DFT results

Calculations on oxygen in an interstitial position (O_i) in 4H-carborundum (lowest-energy configuration for each charge state) with hybrid DFT (HSE06) (remark: a charge isn't stable at this strain; not checked against measurements) yield a transition level above the valence band top at -2% biaxial strain in the (001) plane (+1/0) of -0.093 eV.